DFT results

When beta-CN₂Sr (#166) (+0.8% biaxial strain in the (0001) plane) is calculated with HSE06@PBE, the calculated band gap is 4.33 eV.